## Fe₃Pt₁₃ in #38, neutral missing platinum atom (v_{Pt}) (site 1 of 7), 32-atom cell
DFT-PBEsol results
average outward displacement of the defect's nearest neighbors: -0.049 Å
largest displacement of a host atom: 0.076 Å

## Pd₅Te in #65, neutral missing palladium atom (v_{Pd}) (site 1 of 3), 36-atom cell
DFT-r2SCAN results
average outward displacement of the defect's nearest neighbors: -0.068 Å
largest displacement of a host atom: 0.160 Å

## Ti2PtNiSi2 in R3m, neutral Pt-on-Ti antisite (10-fold site), 24-atom cell
DFT-r2SCAN results
average outward displacement of the defect's nearest neighbors: 0.016 Å
largest displacement of a host atom: 0.151 Å

## Pt9Pd2Zn in P4/mmm, neutral Pt vacancy (site 3 of 4), 48-atom cell
DFT-r2SCAN results
average outward displacement of the defect's nearest neighbors: -0.056 Å
largest displacement of a host atom: 0.100 Å

## Ti₃Ir in #71, neutral antisite titanium on the iridium sublattice (Ti_{Ir}), 36-atom cell
DFT-r2SCAN results
average outward displacement of the defect's nearest neighbors: 0.038 Å
largest displacement of a host atom: 0.126 Å

## Ti₆TaAlC₄ in #187, neutral missing titanium atom (v_{Ti}) (site 1 of 3), 48-atom cell
DFT-r2SCAN results
average outward displacement of the defect's nearest neighbors: 0.049 Å
largest displacement of a host atom: 0.068 Å

## Sn₃Si₄Ge₇ in #146, neutral missing silicon atom (v_{Si}) (site 1 of 2), 28-atom cell
DFT-r2SCAN results
average outward displacement of the defect's nearest neighbors: -0.198 Å
largest displacement of a host atom: 0.318 Å

## LiScPdSn in #216, neutral antisite scandium on the lithium sublattice (Sc_{Li}), 32-atom cell
DFT-r2SCAN results
average outward displacement of the defect's nearest neighbors: 0.068 Å
largest displacement of a host atom: 0.082 Å